{"compound": "CuSn3As4", "space_group": "Pmn21, No. 31", "method": "r2SCAN+rVV10", "band centre from the Fermi level (filled shells, As 4s) [eV]": -11.77, "electrons per atom (filled shells, As 4p)": 3.7, "band centre from the Fermi level (filled shells, As 4p) [eV]": -3.98}
{"compound": "Y8GeTe4S3", "space_group": "R-3m", "method": "r2SCAN+rVV10", "band centre from the Fermi level (filled shells, Te 5s) [eV]": -12.47, "electrons per atom (filled shells, Te 5p)": 4.6, "band centre from the Fermi level (filled shells, Te 5p) [eV]": -4.07, "electrons per atom (filled shells, S 3p)": 4.6, "band centre from the Fermi level (filled shells, S 3p) [eV]": -5.52}
{"compound": "HfVCAs", "space_group": "P63mc, No. 186", "method": "r2SCAN", "band centre from the Fermi level (filled shells, As 4s) [eV]": -11.55, "electrons per atom (filled shells, As 4p)": 3.6, "band centre from the Fermi level (filled shells, As 4p) [eV]": -3.66}
{"compound": "TbCuAs2", "space_group": "P4/nmm, No. 129", "method": "r2SCAN", "band centre from the Fermi level (filled shells, As 4p) [eV]": -3.26}
{"compound": "K3NpV2S6", "space_group": "C2/m, No. 12", "method": "r2SCAN", "band centre from the Fermi level (filled shells, V 3d) [eV]": -1.53, "electrons per atom (filled shells, S 3p)": 4.8, "band centre from the Fermi level (filled shells, S 3p) [eV]": -3.05}
{"compound": "Y3SbSe2", "space_group": "P-3m1, No. 164", "method": "r2SCAN+rVV10", "band centre from the Fermi level (filled shells, Se 4p) [eV]": -5.22}
{"compound": "Ba2LaSnSe5", "space_group": "Cmc21, No. 36", "method": "r2SCAN+rVV10", "band centre from the Fermi level (filled shells, Sn 5s) [eV]": -7.51, "electrons per atom (filled shells, Sn 5p)": 2.0, "electrons per atom (filled shells, Se 4p)": 4.9, "band centre from the Fermi level (filled shells, Se 4p) [eV]": -3.05}
{"compound": "TbAgAs2", "space_group": "Pnma, No. 62", "method": "r2SCAN", "band centre from the Fermi level (filled shells, As 4p) [eV]": -2.94}
{"compound": "Y8As3PSe3", "space_group": "R-3m", "method": "r2SCAN+rVV10", "band centre from the Fermi level (filled shells, P 3p) [eV]": -3.34, "electrons per atom (filled shells, Se 4p)": 4.6, "band centre from the Fermi level (filled shells, Se 4p) [eV]": -4.87}
{"compound": "DyCuAs2", "space_group": "P4/nmm, No. 129", "method": "r2SCAN", "band centre from the Fermi level (filled shells, As 4p) [eV]": -3.29}
{"compound": "Y8Ge3CTe4", "space_group": "R-3m", "method": "r2SCAN+rVV10", "band centre from the Fermi level (filled shells, C 2p) [eV]": -1.46, "electrons per atom (filled shells, Te 5s)": 1.6, "band centre from the Fermi level (filled shells, Te 5s) [eV]": -11.60, "electrons per atom (filled shells, Te 5p)": 4.6, "band centre from the Fermi level (filled shells, Te 5p) [eV]": -3.21}
{"compound": "PuNiAs", "space_group": "P63/mmc, No. 194", "method": "r2SCAN", "band centre from the Fermi level (filled shells, As 4s) [eV]": -11.60, "electrons per atom (filled shells, As 4p)": 3.6, "band centre from the Fermi level (filled shells, As 4p) [eV]": -3.72}
{"compound": "Sc4AuSiC2", "space_group": "P-6m2, No. 187", "method": "r2SCAN", "band centre from the Fermi level (filled shells, C 2p) [eV]": -2.23}
{"compound": "LaVNiP2", "space_group": "I-4m2", "method": "r2SCAN", "band centre from the Fermi level (filled shells, Ni 3d) [eV]": -2.27, "electrons per atom (filled shells, P 3p)": 3.8, "band centre from the Fermi level (filled shells, P 3p) [eV]": -4.01}
{"compound": "In2SnSe", "space_group": "I-42d, No. 122", "method": "r2SCAN+rVV10", "band centre from the Fermi level (filled shells, Sn 5p) [eV]": -2.02, "electrons per atom (filled shells, Se 4p)": 4.5, "band centre from the Fermi level (filled shells, Se 4p) [eV]": -3.47}
{"compound": "La4PtPTe2", "space_group": "P2/m", "method": "r2SCAN+rVV10", "band centre from the Fermi level (filled shells, P 3p) [eV]": -2.45, "electrons per atom (filled shells, Te 5s)": 1.6, "band centre from the Fermi level (filled shells, Te 5s) [eV]": -11.67, "electrons per atom (filled shells, Te 5p)": 4.4, "band centre from the Fermi level (filled shells, Te 5p) [eV]": -3.35}